| crystal | symmetry | system | method | remark | result |
|---|---|---|---|---|---|
| Ti2SeS | Imm2 | - | DFT (LDA) | - | mean Fermi speed 2.323 10⁵ m/s |
| CoAu2Ag | Pmm2 | +1.5% (001) biaxial strain, out-of-plane dimension fixed | DFT-PBE | - | mean Fermi speed 2.639 10⁵ m/s; spin polarisation near the Fermi level -70.81 %; maximum atom-resolved spin moment 1.857 μ_B; average in-plane normal stress (+ tensile, − compressive) 4.165 GPa |
| CuTa | Cmcm | - | AM05 | doubtful | mean Fermi speed 3.431 10⁵ m/s |
| SnCdSe2 | P4/mmm | +2.4% uniaxial strain along [001] | MS2 | doubtful | mean Fermi speed 6.745 10⁵ m/s |
| B11 TiAu | P4/nmm | - | DFT-PBE | doubtful | mean Fermi speed 4.175 10⁵ m/s |
| VSSe | P3m1 | - | PBE+D3(BJ) | - | mean Fermi speed 3.116 10⁵ m/s; spin polarisation near the Fermi level 9.99 %; Voigt–Reuss–Hill shear modulus 38.87 GPa; E_Hill 89.43 GPa; elastic stiffness constant C11 150.7 GPa; elastic stiffness constant C12 12.37 GPa |
| CsCl-type MgPd | - | +3% axial strain along [001] at fixed cross-section | DFT-PBEsol | doubtful | mean Fermi speed 6.227 10⁵ m/s; strain energy 2.954 meV atom⁻¹ |
| Au | Im-3m | - | DFT-PBE | - | mean Fermi speed 13.62 10⁵ m/s; elastic stiffness constant C11 136.2 GPa; elastic stiffness constant C12 146.3 GPa; elastic stiffness constant C44 60.28 GPa |
| NiAg3 | P4/mmm | ε_[110] = -1.5%, uniaxial | WC | - | mean Fermi speed 5.393 10⁵ m/s |
| Ga2CuSn | Pmm2 | - | DFT-PBEsol | doubtful | mean Fermi speed 8.985 10⁵ m/s |
| niobium nitride (NbN) | Fm-3m | - | PW91 | doubtful | mean Fermi speed 7.772 10⁵ m/s |
| IrAgCu | P3m1 | - | PW91 | doubtful | mean Fermi speed 3.865 10⁵ m/s |
| GaAlNSb | P-6m2 | - | RPBE | - | mean Fermi speed 2.918 10⁵ m/s |
| trinickel silicide (Ni3Si) | Pm-3m | -1% biaxial strain parallel to (001) | AM05 | - | mean Fermi speed 1.687 10⁵ m/s; strain energy 1.855 meV atom⁻¹; average in-plane normal stress (+ tensile, − compressive) -3.156 GPa |
| SrCd2Ag | P4/mmm | at the lattice parameters of SrIn2Ag | PBE+D3(BJ) | - | mean Fermi speed 5.750 10⁵ m/s |
| beta-MgPd3 | Pm-3m | - | DFT-PBE | - | mean Fermi speed 3.091 10⁵ m/s; intraband plasma frequency ω_p (isotropic average) 5.794 eV; (ρλ)_avg over directions 8.269 10⁻¹⁶ Ω m² |